DFT results

Q: What does r2SCAN+rVV10 give for orthorhombic W4Al3B4 in Immm?
A: The enthalpy of formation is -0.25 eV/atom.